Simulation summary

With r²SCAN ΔSCF on r²SCAN+rVV10 geometries, we obtain for an S atom (in C2H5S; bonded to C, and to 3 Y of the surface) of reacted EtSH (split into C2H5S (on Y) and H (on O)) on fluorinated bixbyite Y2O3(111), with 3.1 bridging F per nm² (coverage 0.52 per nm²) (remark: its lab check passed, but had no case like this; other products may be lower) a S 2p3/2 core-level binding energy (CLBE, from the surface's pre-adsorption vacuum level, aligned to one measured peak) of 166.11 eV.
Calculations on an S atom (bonded to O and 2 Cl) of intact adsorbed SOCl2 on (2×2)-O/Ru(0001) (0.25 ML, hcp hollow) (at a coverage of 0.99/nm²) with RPBE ΔSCF on r²SCAN+rVV10 geometries (remark: at best metastable, as a reacted form is lower) yield a S 2p3/2 core-level binding energy relative to E_F (calibrated against one experimental peak) of 165.53 eV.
With PBEsol ΔSCF on r²SCAN+rVV10 geometries, we obtain for an S atom (in SH; bonded to H, and to Ga of the surface; accepting 2 H bonds from N, donating an H bond to N) of the adsorbed product of the step NH2* + H2S → SH* + NH3 on GaN(10-10), with one NH2 on each top Ga and one H on each top N (coverage 1.01 per nm²) (remark: its lab check passed, but had no case like this; the product may have lower forms) a S 2p3/2 core-level binding energy (CLBE, from the surface's pre-adsorption vacuum level, aligned to one measured peak) of 166.12 eV.